Calculated properties

GFN1-xTB (tight binding) predicts that GeSi6C (space group Cm) has a volume of 19.1 Å³/atom.
r²SCAN predicts that TiWO5 (space group Pmm2) (+1.6% uniaxial strain along [010], other dimensions held) has an average nearest-neighbor distance ⟨dNN⟩ of 1.821 angstrom, a shortest Ti–neighbor distance in the first coordination shell of 1.743 angstrom and a distance from Ti to its farthest first-shell neighbor of 1.816 angstrom.
GGA-PBE predicts that Pd2NI (space group P42) has an enthalpy of formation of 0.44 eV/atom.
EAM (force field) predicts that NiCu₂Al₃ (space group Fmm2) (remark: doubtful: it relaxed to a cell whose proportions differ from the given one's by over 8%) has a lowest optical-branch frequency at the BZ center (negative for an imaginary mode) of 51.72 cm^-1.